Computed values

NiAs-type ScTe in P63/mmc, +1% biaxial strain in the (0001) plane
functional: DFT (PBEsol)
lattice parameter along the a axis: 4.083 Å
lattice parameter c: 6.861 Å
ρ: 5.786 g cm⁻³
mean nearest-neighbour distance: 2.915 Å
shortest Te–neighbor distance in the first coordination shell: 2.915 Å
first-shell Te bond distance (max.): 2.915 Å
observed: unstrained ScTe (NiAs type, P63/mmc): a = 4.13, c = 6.749 Å; unstrained ScTe (hexagonal, P63/mmc): density 5.65 g/cm³ (298 K)

orthorhombic GeSiTi in F222, no. 22
functional: DFT (PBEsol)
lattice parameter along the a axis: 4.878 Å
unit-cell edge length b: 8.353 Å
lattice parameter c: 8.622 Å
ρ: 5.618 g cm⁻³
mean nearest-neighbour distance: 2.572 Å

SrCa3Zn2N4 in Amm2
functional: r2SCAN meta-GGA
lattice parameter along the a axis: 5.173 Å
unit-cell edge length b: 5.181 Å
lattice parameter c: 12.62 Å
ρ: 3.877 g cm⁻³
mean nearest-neighbour distance: 2.070 Å

monoclinic Mo$_2$ScTa in P2/m, no. 10, -2% biaxial strain parallel to (001)
functional: DFT (PBE)
lattice parameter along the a axis: 2.781 Å
unit-cell edge length b: 4.390 Å
lattice parameter c: 5.683 Å
ρ: 10.10 g cm⁻³
mean nearest-neighbour distance: 2.739 Å
shortest Ta–neighbor distance in the first coordination shell: 2.725 Å

FeIn2O4 in Imma
functional: PBE+U
lattice parameter along the a axis: 6.300 Å
unit-cell edge length b: 6.503 Å
lattice parameter c: 9.112 Å

monoclinic GeIn$_2$O$_7$Si in Cm, no. 8, +2.4% biaxial strain parallel to (001)
functional: DFT (PBEsol)
lattice parameter along the a axis: 6.759 Å
unit-cell edge length b: 8.980 Å
lattice parameter c: 4.750 Å
ρ: 5.236 g cm⁻³
mean nearest-neighbour distance: 1.768 Å
shortest In–neighbor distance in the first coordination shell: 2.116 Å

CoNiTi2O6 in R3
functional: DFT (PBE)
lattice parameter along the a axis: 5.076 Å
lattice parameter c: 13.89 Å
ρ: 4.972 g cm⁻³
mean nearest-neighbour distance: 1.919 Å
shortest Ni–neighbor distance in the first coordination shell: 2.060 Å
first-shell Ni bond distance (max.): 2.101 Å

tetragonal HfO$_6$RuSr$_2$ in I4/m, no. 87
functional: DFT (PBEsol)
lattice parameter along the a axis: 5.616 Å
lattice parameter c: 8.038 Å
ρ: 7.216 g cm⁻³
mean nearest-neighbour distance: 2.110 Å
shortest Hf–neighbor distance in the first coordination shell: 2.044 Å
first-shell Hf bond distance (max.): 2.045 Å

MgZnO2 in R-3m, -2.25% uniaxial strain along [0001]
functional: DFT (PBEsol)
lattice parameter along the a axis: 3.024 Å
lattice parameter c: 14.29 Å
ρ: 5.356 g cm⁻³
mean nearest-neighbour distance: 2.104 Å
shortest O–neighbor distance in the first coordination shell: 2.095 Å
first-shell O bond distance (max.): 2.132 Å

rhombohedral ordered Hf$_{0.4}$Zr$_{0.6}$O$_2$ in R-3m, no. 166, at a pressure of 4 GPa
functional: DFT (PBEsol)
lattice parameter along the a axis: 3.552 Å
lattice parameter c: 43.51 Å
ρ: 8.285 g cm⁻³
mean nearest-neighbour distance: 2.167 Å
shortest O–neighbor distance in the first coordination shell: 2.155 Å
first-shell O bond distance (max.): 2.194 Å

Ge2SiN4 in Imma
functional: DFT (PBEsol)
lattice parameter along the a axis: 5.705 Å
unit-cell edge length b: 5.731 Å
lattice parameter c: 8.092 Å
ρ: 5.759 g cm⁻³
mean nearest-neighbour distance: 1.902 Å
shortest Ge–neighbor distance in the first coordination shell: 1.880 Å

YGe2SbTe5 in P3m1, at 1 GPa
functional: rev-vdW-DF2
lattice parameter along the a axis: 4.244 Å
lattice parameter c: 17.08 Å
ρ: 6.197 g cm⁻³
mean nearest-neighbour distance: 2.964 Å
shortest Te–neighbor distance in the first coordination shell: 2.907 Å
first-shell Te bond distance (max.): 3.246 Å

monoclinic CrO$_6$W in Pm, no. 6
functional: PBE+D3(BJ)
lattice parameter along the a axis: 3.938 Å
unit-cell edge length b: 6.423 Å
lattice parameter c: 5.091 Å
ρ: 4.607 g cm⁻³
mean nearest-neighbour distance: 1.681 Å
lattice parameter β (conventional cell): 111.7 degrees

monoclinic Cd$_3$HgMg$_2$Te$_6$ in Cm, no. 8, +3% biaxial strain parallel to (100)
functional: DFT (PBE)
lattice parameter along the a axis: 19.50 Å
unit-cell edge length b: 4.813 Å
lattice parameter c: 9.600 Å
ρ: 5.141 g cm⁻³
mean nearest-neighbour distance: 2.860 Å
shortest Te–neighbor distance in the first coordination shell: 2.840 Å

triclinic ordered Sb$_2$Se$_{0.5}$Te$_{2.5}$ in P1, no. 1, +1% biaxial strain parallel to (100)
functional: r2SCAN+D3(BJ)
lattice parameter along the a axis: 4.220 Å
unit-cell edge length b: 7.408 Å
lattice parameter c: 10.62 Å
ρ: 6.197 g cm⁻³
mean nearest-neighbour distance: 2.953 Å
shortest Sb–neighbor distance in the first coordination shell: 2.764 Å

theta-TaN in P-6m2, +1% biaxial strain in the (0001) plane
functional: DFT (PBEsol)
lattice parameter along the a axis: 2.955 Å
lattice parameter c: 2.863 Å
ρ: 14.95 g cm⁻³
mean nearest-neighbour distance: 2.227 Å
shortest N–neighbor distance in the first coordination shell: 2.227 Å
first-shell N bond distance (max.): 2.227 Å
observed: unstrained TaN (WC type, P-6m2): a = 2.936, c = 2.886 Å; unstrained TaN (phase not stated): density 13.7 g/cm³ (bulk)

hexagonal AgO$_3$Y in P6$_3$cm, no. 185
functional: DFT (PBE)
lattice parameter along the a axis: 6.486 Å
lattice parameter c: 11.56 Å
ρ: 5.788 g cm⁻³
mean nearest-neighbour distance: 2.106 Å

InGa7PAs7 in Cm, +3% biaxial strain in the (001) plane
functional: DFT (PBE)
lattice parameter along the a axis: 28.57 Å
unit-cell edge length b: 4.192 Å
lattice parameter c: 6.967 Å
ρ: 4.793 g cm⁻³
mean nearest-neighbour distance: 2.494 Å
shortest P–neighbor distance in the first coordination shell: 2.415 Å

monoclinic AlGa$_5$P$_6$ in Pm, no. 6
functional: DFT (PBEsol)
lattice parameter along the a axis: 6.665 Å
unit-cell edge length b: 3.850 Å
lattice parameter c: 9.427 Å
ρ: 3.853 g cm⁻³
mean nearest-neighbour distance: 2.355 Å
lattice parameter β (conventional cell): 90.02 degrees

Ni2AuAg in Pmm2
functional: DFT (PBEsol)
lattice parameter along the a axis: 2.716 Å
unit-cell edge length b: 4.320 Å
lattice parameter c: 4.706 Å
ρ: 12.70 g cm⁻³
mean nearest-neighbour distance: 2.661 Å
shortest Ag–neighbor distance in the first coordination shell: 2.680 Å

monoclinic ordered SnS$_{1.5}$Se$_{0.5}$ in P2$_1$/m, no. 11, -1.5% biaxial strain parallel to (001)
functional: PBE+D3(BJ)
lattice parameter along the a axis: 6.325 Å
unit-cell edge length b: 3.657 Å
lattice parameter c: 11.89 Å
ρ: 4.984 g cm⁻³
mean nearest-neighbour distance: 2.592 Å
shortest Se–neighbor distance in the first coordination shell: 2.685 Å

monoclinic Ge$_2$NbSi$_2$Ti in C2, no. 5, +0.8% biaxial strain parallel to (100)
functional: DFT (PBE)
lattice parameter along the a axis: 4.929 Å
unit-cell edge length b: 8.604 Å
lattice parameter c: 5.067 Å
ρ: 6.085 g cm⁻³
mean nearest-neighbour distance: 2.608 Å
shortest Ge–neighbor distance in the first coordination shell: 2.600 Å

Sc3Si2N3O4 in I-4m2, at 10 GPa
functional: r2SCAN meta-GGA
lattice parameter along the a axis: 3.456 Å
lattice parameter c: 18.34 Å
ρ: 4.503 g cm⁻³
mean nearest-neighbour distance: 1.893 Å
shortest Sc–neighbor distance in the first coordination shell: 2.022 Å
first-shell Sc bond distance (max.): 2.664 Å

NbWO4 in Cmmm
functional: DFT-LDA
lattice parameter along the a axis: 6.942 Å
unit-cell edge length b: 6.998 Å
lattice parameter c: 2.753 Å
ρ: 8.462 g cm⁻³
mean nearest-neighbour distance: 1.980 Å
shortest W–neighbor distance in the first coordination shell: 1.948 Å

tetragonal BInSb$_2$ in P-4m2, no. 115, -2% biaxial strain parallel to (001)
functional: DFT (PBE)
lattice parameter along the a axis: 4.028 Å
lattice parameter c: 6.369 Å
ρ: 5.933 g cm⁻³
mean nearest-neighbour distance: 2.476 Å
shortest Sb–neighbor distance in the first coordination shell: 2.371 Å
first-shell Sb bond distance (max.): 2.371 Å

orthorhombic ordered Zr$_{0.5}$Ti$_{0.5}$Si$_2$ in Amm2, no. 38, -3.6% biaxial strain parallel to (100)
functional: DFT-LDA
lattice parameter along the a axis: 3.669 Å
unit-cell edge length b: 3.443 Å
lattice parameter c: 13.45 Å
ρ: 4.914 g cm⁻³
mean nearest-neighbour distance: 2.502 Å
shortest Si–neighbor distance in the first coordination shell: 2.397 Å

MgV7O12 in P1
functional: PBE+U
lattice parameter along the a axis: 6.467 Å
unit-cell edge length b: 6.522 Å
lattice parameter c: 6.576 Å

cubic Ga$_4$Ni$_4$Sr$_3$ in I-43m, no. 217
functional: DFT (PBE)
lattice parameter along the a axis: 7.589 Å

AlN, -1% uniaxial deformation along [0001]
functional: DFT (PBEsol)
lattice parameter along the a axis: 3.122 Å
lattice parameter c: 4.939 Å
ρ: 3.266 g cm⁻³
mean nearest-neighbour distance: 1.891 Å
shortest N–neighbor distance in the first coordination shell: 1.891 Å
first-shell N bond distance (max.): 1.898 Å
observed: unstrained AlN (P63mc): a = 3.112, c = 4.98 Å, density 3.25 g/cm³ (ceramic)

NiAs-type CrTe in P63/mmc
functional: DFT (PBE)
remark: not the ground state
lattice parameter along the a axis: 4.147 Å
lattice parameter c: 6.002 Å
ρ: 6.673 g cm⁻³
mean nearest-neighbour distance: 2.825 Å
shortest Cr–neighbor distance in the first coordination shell: 2.825 Å
first-shell Cr bond distance (max.): 3.001 Å
observed: a = 3.981, c = 6.211 Å (NiAs type)

monoclinic HgNiO$_7$P$_2$ in C2/c, no. 15
functional: PBE+U
lattice parameter along the a axis: 14.52 Å
unit-cell edge length b: 4.851 Å
lattice parameter c: 8.940 Å
lattice parameter β (conventional cell): 101.1 degrees

trigonal MgO$_6$Zn$_5$ in P3m1, no. 156, +2% biaxial strain parallel to (0001)
functional: DFT (PBEsol)
lattice parameter along the a axis: 3.311 Å
lattice parameter c: 15.25 Å
ρ: 5.127 g cm⁻³
mean nearest-neighbour distance: 1.988 Å
shortest Mg–neighbor distance in the first coordination shell: 1.980 Å
first-shell Mg bond distance (max.): 1.994 Å